Calculated properties

Task: estimate the ωB97M-V//PBE0-D3(BJ) result for the gas-phase reaction CHF3 → CF2 + HF (remark: this method missed its lab check on main-group barriers).
Answer: single-step activation enthalpy at 298 K 297.9 kJ/mol

Task: estimate the ωB97M(2)//PBE0-D3(BJ) result for the gas-phase reaction Ta(CH3)3Cl2 → Ta(CH2)(CH3)Cl2 + CH4 (remark: the same calculation in ωB97M-V missed its lab check on main-group barriers).
Answer: single-step activation enthalpy at 298 K 156.5 kJ/mol

Task: estimate the PBE0-D3(BJ) result for the gas-phase reaction SbH2(NEtMe) → SbH + HNEtMe (remark: not checked against measurements; the products need a change of spin).
Answer: single-step enthalpy barrier at 298 K 155.9 kJ/mol and one-step entropy change on activation at 298 K and 1 bar -2 J/(mol K)

Task: estimate the ωB97M-V//ωB97X-D3(BJ) result for the gas-phase reaction Al(CH3CH(CH3)O)(CH3)2 + cyclo[OSiH2OSiH2] → Al(OSiH2OSiH2CH3)(CH3CH(CH3)O)(CH3) (second reactant: a molecular model of a siloxane ring of two Si; surface modeled: silica) (remark: not checked against measurements).
Answer: enthalpy of the singlet transition state relative to the separated reactants at 298 K -51.7 kJ/mol

Q: What does ωB97M(2)//PBE0-D3(BJ) give for the gas-phase reaction Zr(NEtMe)(OMe)3 → Zr(NHMe)(OMe)3 + C2H4 (remark: not checked against measurements)?
A: The single-step enthalpy barrier at 298 K is 279.5 kJ/mol.

Q: What does CCSD(T)//PBE0-D3(BJ) give for the gas-phase reaction SbH2(NEt2) → SbH3 + EtN=CHMe (remark: not checked against measurements)?
A: The single-step enthalpy barrier at 298 K is 262.7 kJ/mol.

Task: estimate the ωB97M(2)//PBE0-D3(BJ) result for the gas-phase reaction SiMe(OMe)3 + H2O → SiMe(OH)(OMe)2 + MeOH (remark: not checked against measurements; the barrier from the reactants' complex may be much higher).
Answer: ΔH^‡ at 298 K for one step, referenced to isolated reactants 96.5 kJ/mol

Q: What does CCSD(T)//PBE0-D3(BJ) give for the gas-phase reaction SiH2I2 + HF → SiHFI2 + H2 (remark: not checked against measurements; the barrier from the reactants' complex may be much higher)?
A: The ΔH^‡ at 298 K for one step, referenced to isolated reactants is 140.6 kJ/mol.

Task: estimate the r2SCAN-D4//ωB97X-D3(BJ) result for the gas-phase protolysis Ga(CH3)3 + N2H4 → Ga(NH2NH)(CH3)2 + CH4 (remark: the same calculation in ωB97M-V missed its lab check on activation energies).
Answer: enthalpy of the singlet transition state relative to the separated reactants at 298 K 41.0 kJ/mol

Q: What does ωB97M(2)//PBE0-D3(BJ) give for the gas-phase reaction La(iPr)3 → LaH(iPr)2 + propene (remark: not checked against measurements; the saddle lies below the separated products)?
A: The single-step enthalpy barrier at 298 K is 65.0 kJ/mol.

Q: What does CCSD(T)//PBE0-D3(BJ) give for the gas-phase reaction Zn(OEt)2 → ZnH(OEt) + MeCHO (remark: not checked against measurements)?
A: The single-step enthalpy barrier at 298 K is 142.3 kJ/mol.

Q: What does CCSD(T)//PBE0-D3(BJ) give for the gas-phase reaction Al(dmap)I2 → Al(CH3)I2 + CH3N(CH3)CH2CHO (dmap: 1-dimethylamino-2-propoxide) (remark: the same calculation in ωB97M-V missed its lab check on main-group barriers; the saddle lies below the separated products)?
A: The single-step activation enthalpy at 298 K is 291.4 kJ/mol.

Task: estimate the ωB97M(2)//PBE0-D3(BJ) result for the gas-phase reaction Mg(OEt)2 + NH3 → Mg(NH2)(OEt) + EtOH (remark: not checked against measurements; the saddle lies below the separated products; the reactants first form a complex; the barrier from the reactants' complex may be much higher).
Answer: ΔH^‡ at 298 K for one step, referenced to isolated reactants -34.9 kJ/mol

Q: What does r2SCAN-D4//PBE0-D3(BJ) give for the gas-phase reaction Ge(NEtMe)4 + HF → GeF(NEtMe)3 + HNEtMe (remark: not checked against measurements; the reactants first form a complex; the barrier from the reactants' complex may be much higher)?
A: The ΔH^‡ at 298 K for one step, referenced to isolated reactants is -12.6 kJ/mol.

Q: What does r2SCAN-D4//ωB97M-V give for the gas-phase reaction CH3NC(CH3)NCO → CH3NCCH2 + NHCO (remark: the same calculation in ωB97M-V missed its lab check on main-group barriers)?
A: The single-step activation enthalpy at 298 K is 168.9 kJ/mol.

Q: What does PW6B95-D3(BJ)//ωB97X-D3(BJ) give for the gas-phase reaction CoCp(CO) + Si(NH2)4 → CoH(NHSi(NH2)3)Cp(CO) (second reactant: a molecular model of an amino group; surface modeled: silicon nitride) (remark: not checked against measurements)?
A: The transition-state enthalpy relative to the separated reactants at 298 K for the triplet pathway is 132.8 kJ/mol.